LiGaAl2O5 (Ima2, No. 46); r²SCAN, of the electrons alone, at long wavelengths; optical anisotropy Δn 0.020; index of refraction 1.737
SrBe3O4 (P-62c, No. 190); r²SCAN, of the electrons alone, at long wavelengths; optical anisotropy Δn 0.015; index of refraction 1.726
Li2PdC6 (R-3m, No. 166); HSE06, of the electrons alone, at long wavelengths; optical anisotropy Δn 0.245; index of refraction 1.957
LiAl2TaN4 (Pmn21, No. 31); r²SCAN, of the electrons alone, at long wavelengths; optical anisotropy Δn 0.110; index of refraction 2.211
Na4CrSbO6 (C2, No. 5); HSE06, on the structure from r²SCAN+U, of the electrons alone, at long wavelengths; optical anisotropy Δn 0.184; index of refraction 1.805
NaThAgAs2 (P-3m1, No. 164); HSEsol, of the electrons alone, at long wavelengths; optical anisotropy Δn 0.563; index of refraction 3.358
ZnTiMoO6 (R3, No. 146); r²SCANh, of the electrons alone, at long wavelengths; optical anisotropy Δn 0.378; index of refraction 2.177
KTlRe2O8 (Pmn21, No. 31); r²SCAN, of the electrons alone, at long wavelengths; optical anisotropy Δn 0.024; index of refraction 1.749
WMoS8 (P1, No. 1); r²SCAN, of the electrons alone, at long wavelengths; optical anisotropy Δn 0.851; index of refraction 2.645
Ru2SiO4 (Fd-3m, No. 227); r²SCANh, of the electrons alone, at long wavelengths; optical anisotropy Δn 0.000; index of refraction 2.382
sodium tin trichloride (R3c, No. 161); r²SCAN, of the electrons alone, at long wavelengths; optical anisotropy Δn 0.020; index of refraction 1.814
LaYTi2O5S2 (P4/nmm, No. 129); r²SCAN, of the electrons alone, at long wavelengths; optical anisotropy Δn 0.002; index of refraction 2.489